Calculated properties

r2SCAN gives Hf₂NbIr₉ (P3̄m1, No. 164) a bulk elastic modulus of 313 GPa.